Calculated properties

compound; symmetry; theory; result
triclinic Ag1 Bi1 Cs1 F6; P1, triclinic; HSE06; calculated band gap 2.84 eV
orthorhombic Co1 Ni1 W1; Imm2, orthorhombic; r2SCAN; "slope of ln(magnetic moment) vs. ln(volume) 2.32; modulus of hydrostatic compression 261 GPa"
monoclinic C9H7Br2NO2; Cc, monoclinic; r²SCAN+rVV10; energy separation between the two highest valence bands 0.00 eV
NaZr2TiF11; C2/m; r²SCAN+U; effective mass of electrons 4.40 m_e
rhombohedral La1 Rb1 S1 Se1; R3m, rhombohedral; r²SCAN+rVV10; "nearest-neighbour La–S distance 2.92 Å; nearest-neighbour La–Se distance 3.02 Å; nearest-neighbour Rb–S distance 3.40 Å"
tetragonal Cu6 Mg2 P5; I4/mmm, tetragonal; r2SCAN; "ω_p 3.63 eV; square root of the mean-square Fermi velocity 5.46 ×10⁵ m/s; ρλ 22.1 ×10⁻¹⁶ Ω m²; smallest intraband plasma frequency 3.02 eV; max. plasma freq. 3.90 eV; ρ × λ (best axis) 19.2 ×10⁻¹⁶ Ω m²"
thortveitite-type Sc2Ge2O7; -; r2SCAN; "⟨V_Bader⟩(Sc) 8.9 Å³; ⟨V_Bader⟩(Ge) 7.1 Å³; ⟨V_Bader⟩(O) 15.0 Å³"
trigonal Ca1 Ir1 O6 Te1; P-31c, trigonal; r2SCAN; "ratio of bulk to shear moduli (K/G) 2.05; longitudinal wave velocity 5.39 km/s; shear-wave speed c_s 2.93 km/s; average sound speed v_avg 3.26 km/s; Debye temp. 412 K; κ_L,min 1.1 W/(m K)"
rhombohedral Au1 P8 Pd3; R-3, rhombohedral; r2SCAN; "unscreened intraband plasma energy 2.78 eV; minimum unscreened plasma energy over polarizations 2.67 eV; lowest plasmon energy 20.23 eV; solar absorptivity of the opaque material 48 %; luminous transmittance of a 10 nm thick film 16 %; energy width ΔE of the hyperbolic window 0.00 eV"
orthorhombic Fe1 Ni14 Ru1; Amm2, orthorhombic; HSE06; calculated band gap 0.00 eV
monoclinic As4 Co3 Mg3 O16; P2_1/c, monoclinic; r²SCAN+U; calculated direct gap E_g^dir 3.11 eV
tetragonal Co1 Ga5 Sr1; P4/mmm, tetragonal; r2SCAN; "Sr-site V_zz 0.98 ×10²¹ V/m²; EFG asymmetry (Sr) 0.00; magnitude of the Sr quadrupole coupling constant 7.26 MHz; frequency of the uppermost Sr NQR line 1.21 MHz; Co-site V_zz -1.89 ×10²¹ V/m²; EFG asymmetry (Co) 0.00"
monoclinic Ga1 P1 Sb1 Sr2; P2_1/m, monoclinic; r²SCAN+rVV10; "magnitude of the Sb quadrupole coupling constant 207 MHz; frequency of the uppermost Sb NQR line 55.8 MHz; P-site V_zz 5.89 ×10²¹ V/m²; EFG asymmetry (P) 0.59"
monoclinic Bi2 K2 Pb1; C2/m, monoclinic; r²SCAN+rVV10; "Bader partial charge averaged over K sites 0.75 e; Bader partial charge averaged over Pb sites -0.06 e; Bader partial charge averaged over Bi sites -0.72 e"
orthorhombic Mo1 Si1; Cmcm, orthorhombic; r2SCAN; "number of 4d electrons per molybdenum atom in filled states 5.6; E_F-referenced center of mass of the occupied Mo 4d partial DOS -2.58 eV; number of 3p electrons per silicon atom in filled states 2.6; E_F-referenced center of mass of the occupied Si 3p partial DOS -4.28 eV"
cubic Co1 Ru1 Sn1 Zr1; F-43m, cubic; r2SCAN; DOS at the Fermi level (SOC included) 0.34 per eV per atom
orthorhombic Ag2 La1 Pt1; Cmcm, orthorhombic; r2SCAN; "optical absorption per unit volume of a small spherical particle in water between 400 and 700 nm 19 μm²/μm³; optical absorption per unit volume of a small spherical particle in water between 700 and 1350 nm 6.1 μm²/μm³"
CaP4O11; Cmce; r²SCAN with spin–orbit coupling; "spin splitting of the valence band 0.00 meV; valence-band spin-splitting coefficient α 0.00 eV Å; conduction-band spin splitting 0.00 meV; conduction band spin splitting parameter α_c 0.00 eV Å"
Y4NiGa12; Im-3m; r2SCAN; "unscreened intraband plasma energy 3.52 eV; lowest plasmon energy 14.35 eV; −Re(ε)/Im(ε) at a wavelength of 633 nm 0.18; solar absorptivity of the opaque material 32 %; luminous transmittance of a 10 nm thick film 13 %; average interband ε₂ between 800 and 2500 nm 62"
tetragonal Ca4 Co1 O14 Si4 Zn1; P-4, tetragonal; r²SCAN+U; "Si-site V_zz 3.74 ×10²¹ V/m²; EFG asymmetry (Si) 0.89"
tetragonal Hf1 Ni2 Pt1; P4/mmm, tetragonal; r2SCAN; "orbital-resolved DOS at E_F for Hf 5d (eV⁻¹ per Hf atom) 0.083; orbital-resolved DOS at E_F for Ni 3d (eV⁻¹ per Ni atom) 0.15; orbital-resolved DOS at E_F for Pt 5d (eV⁻¹ per Pt atom) 0.018"
tetragonal Al1 Cu2 Ga1 Te4; I-4, tetragonal; r²SCAN+rVV10; "magnitude of the Al quadrupole coupling constant 0.067 MHz; frequency of the uppermost Al NQR line 0.020 MHz; Te-site V_zz -22.8 ×10²¹ V/m²; EFG asymmetry (Te) 0.92"
monoclinic Ga1 Hf5 S8; C2/m, monoclinic; r2SCAN; "number of 4s electrons per gallium atom in filled states 1.9; E_F-referenced center of mass of the occupied Ga 4s partial DOS -5.49 eV; number of 4p electrons per gallium atom in filled states 0.9; number of 5d electrons per hafnium atom in filled states 2.9; number of 3p electrons per sulfur atom in filled states 4.6; E_F-referenced center of mass of the occupied S 3p partial DOS -4.60 eV"
tetragonal Be1 Cd1 P4 Si2; I-4, tetragonal; r2SCAN; energy separation between the two highest valence bands 0.00 eV